Simulation summary

MACE-MPA-0 (machine-learned potential) gives CsRbHOCl in P1 a formation energy per atom of -1.66 eV atom⁻¹.